crystal  symmetry  theory  remark  alloy formation enthalpy from the Cmmm parent compounds Fe5Co and Fe5Pd [meV per atom]
Fe10CoPd  C2/m, #12  TM  doubtful: it includes the strain energy of another functional's geometry  8.909